We ran rev-vdW-DF2 on the band of the skeletal bend at N bonded to two C and Mo (mixed with the skeletal bend at Mo bonded to three N and O; torsion of CH3 bonded to N; one mode per cell) at the reacting site before the step O-Mo(NMe2)3* → O-MoH(NMe2)2* + MeN=CH2 (earlier: Mo(NMe2)4 binds at O-H and loses NMe2 as HNMe2) on α-cristobalite SiO2(101) with 4.9 single silanols per nm² (1.6 nm² cell) (remark: not checked against measurements; less sure, as it couples to atoms that were held) and found that its absolute IR intensity A per cell (E-field perpendicular to the surface) is 4.4 km/mol.